compound & space group & system & functional & EA [eV] \\
\hline
Sr$_{3}$GaP$_{3}$ & Cmce, No. 64 & (201) surface plane, Sr-terminated, with P, P, Sr and Ga beneath, from the bulk band edges & r²SCAN+rVV10 & 3.0 \\
ZnMnS2 & P3m1 & (11-20) surface, ending in ZnMnS2 over ZnMnS2, from the bulk band edges & r2SCAN & 3.5 \\
HfTeO$_{5}$ & C2/c, No. 15 & (110) surface plane, O-terminated, with O, O and Hf beneath, from the bulk band edges & HSE06 & 4.7 \\
LiGdCl$_{4}$ & I4$_{1}$/a, No. 88 & (112) surface plane, terminated by half a plane of Cl, with Cl, half a plane of Cl and Cl beneath, from the bulk band edges & r2SCAN & 4.9 \\
MgZn$_{3}$Se$_{4}$ & I$\bar{4}$2m, No. 121 & (110) surface plane, Zn$_{2}$Se$_{2}$-terminated, with MgZnSe$_{2}$ beneath, from the bulk band edges & r2SCAN & 4.1 \\
Ni$_{3}$Se$_{4}$O$_{10}$Cl$_{2}$ & C2/m, No. 12 & (010) surface plane, NiCl$_{2}$-terminated, with 3 O beneath, from the bulk band edges & HSE06 & 3.4 \\
PbTi$_{3}$O$_{7}$ & P2$_{1}$/m, No. 11 & (101) surface plane, O-terminated, with Ti beneath, from the bulk band edges & HSE06 & 3.5 \\
Cu$_{2}$CoSiO$_{5}$ & C2/m, No. 12 & (11$\bar{1}$) surface plane, terminated by half a plane of Cu, with Cu and O beneath, from the bulk band edges & r²SCAN+U & 4.8 \\